{"compound": "Ba2Sr2Ag4Sb3As", "space_group": "Cm", "method": "DFT-r2SCAN", "mixing enthalpy with respect to P-3m1 BaSrAg2Sb2 and P-3m1 BaSrAg2As2 [meV/atom]": 8.763}
{"compound": "BaSrAg2SbAs", "space_group": "C2/m", "method": "DFT-HSE06", "mixing enthalpy with respect to P-3m1 BaSrAg2Sb2 and P-3m1 BaSrAg2As2 [meV/atom]": 9.872}